Computed values

scission of surface-bound Zn(C2H5)2 into surface-bound Zn(C2H5) and C2H5 on Mo(110) | r²SCAN+rVV10//rev-vdW-DF2 (remark: the same calculation in rev-vdW-DF2 missed its lab check; the saddle has no imaginary mode on a rigid slab; it probably has a faster way to split) | reaction barrier measured from the adsorbed reactant: 0.09 eV | transition-state energy relative to the gas-phase reactant: -1.93 eV